Calculated properties

| formula | space group | functional | calculated direct gap Eg^dir [eV] |
|---|---|---|---|
| NiCu2O3 | P-1, #2 | r2SCAN+U | 0.57 |